Calculated properties

B2GP-PLYP-D3(BJ)//ωB97X-D3(BJ) gives gaseous Co2(CO)8 (name: dicobalt octacarbonyl) (remark: not checked against measurements; the double hybrid and the other functionals disagree) an adiabatic ionization energy (rearranged cation) of 10.32 eV and an adiabatic electron affinity (rearranged anion) of 0.06 eV.

ωB97M-V//ωB97X-D3(BJ) gives gaseous ZrCl4(C2H4) (name: tetrachloro(ethylene)zirconium) (remark: not checked against measurements; DFT may falsely share the charge between the ion's pieces) an adiabatic ionization energy (cation is a weakly bound complex of fragments) of 9.75 eV.

PBE0-D3(BJ)//ωB97X-D3(BJ) predicts that gaseous CoF2(OH) (name: difluoro(hydroxo)cobalt) (remark: not checked against measurements; a ground state's spin is unsure) has an adiabatic IE of 11.46 eV.

ωB97M-V//ωB97X-D3(BJ) predicts that gaseous CH3CNC(CH3)3 (remark: not checked against measurements) has an adiabatic IE of 5.26 eV.

ωB97M-V//ωB97X-D3(BJ) predicts that gaseous TiCl3(NHtBu) (name: (tert-butylamido)trichlorotitanium) (remark: not checked against measurements; the ion is at best metastable) has an adiabatic IE of 8.93 eV.

PBE0-D3(BJ)//ωB97X-D3(BJ) predicts that gaseous AsHBr2 (name: dibromoarsine) (remark: not checked against measurements) has an adiabatic IE of 9.54 eV, a vertical electron affinity of 0.46 eV, an adiabatic electron affinity of 1.94 eV and a VDE (anion) of 3.77 eV.

CCSD(T)//ωB97X-D3(BJ) gives gaseous MoMeF4 (name: tetrafluoro(methyl)molybdenum) (remark: not checked against measurements; a ground state's spin is unsure) an adiabatic IE of 9.30 eV.

r2SCAN-D4//ωB97X-D3(BJ) gives gaseous GeBrI (name: bromoiodogermylene) (remark: not checked against measurements) an adiabatic IE of 9.12 eV and an adiabatic electron affinity of 1.82 eV.